Simulation summary

crystal, space group, case, measured, theory, remark, result
Zr2Ir, I4/mcm, -, -, WC, -, electronic density of states near the Fermi level (within about 0.2 eV) 1.093 states/eV per atom
TiC, Fm-3m, on the lattice of HfC, "unstrained TiC (face centered cubic, Fm-3m): shear modulus = 186 GPa; unstrained TiC (fcc, Fm-3m): Young's modulus = 450 GPa", PBE, -, electronic density of states near the Fermi level (within about 0.2 eV) 0.177 states/eV per atom; average v_F 5.334 10⁵ m/s; isotropic shear modulus μ (Hill approximation) 88.28 GPa; VRH-averaged elastic modulus E 199.6 GPa; elastic stiffness constant C11 155.4 GPa; elastic stiffness constant C12 57.27 GPa
AlVTe4, -, "two-dimensional structure, +0.8% biaxial strain in its plane", -, PBEsol, -, electronic density of states near the Fermi level (within about 0.2 eV) 0.577 states/eV per atom; spin polarization P close to the Fermi level 44.32 %; highest spin moment of any atom 0.952 Bohr magnetons; strain energy E_s 0.870 meV atom⁻¹; mean normal membrane stress (tension positive) 0.567 N/m
HfNb2CN2, I4mm, on the lattice of HfZr2CN2, -, LDA, -, electronic density of states near the Fermi level (within about 0.2 eV) 0.345 states/eV per atom
Li3Au, Fm-3m, -, -, LDA, -, electronic density of states near the Fermi level (within about 0.2 eV) 0.326 states/eV per atom; average v_F 7.234 10⁵ m/s
Ni, Fm-3m, -, "shear modulus = 80 GPa, Young's modulus = 199.5 GPa (fcc), C11 = 244 GPa (fcc, single crystal)", PBE, -, electronic density of states near the Fermi level (within about 0.2 eV) 1.697 states/eV per atom; average v_F 2.756 10⁵ m/s; spin polarization P close to the Fermi level -79.50 %; isotropic shear modulus μ (Hill approximation) 93.60 GPa; VRH-averaged elastic modulus E 242.3 GPa; elastic stiffness constant C11 273.5 GPa
TiSSe, P3m1, -, -, LDA, -, electronic density of states near the Fermi level (within about 0.2 eV) 0.269 states/eV per atom
BaCaSb4, Pm, +0.8% biaxial strain in the (001) plane, -, PBE, doubtful, electronic density of states near the Fermi level (within about 0.2 eV) 0.233 states/eV per atom